[r²SCAN+rVV10] short-circuited Cu(001)/PbZr0.5Ti0.5O3(001)/Cu(001) capacitor with a tetragonal P4mm film, 17 cation planes thick, ending in (Zr,Ti)O2, ordered alloy, fcc Cu strained to fit the film, abrupt single-domain model, at the interface that the polarization points away from (remark: not checked against measurements): surface density of contacts between the film's O and the electrode's Cu = 12.6 per nm², d_min(O_film–Cu_electrode) = 1.96 Å, interatomic distance averaged over O(film)···Cu(electrode) contacts = 1.96 Å, surface density of contacts between the film's Zr and the electrode's Cu = 15.7 per nm², d_min(Zr_film–Cu_electrode) = 2.72 Å, interatomic distance averaged over Zr(film)···Cu(electrode) contacts = 3.14 Å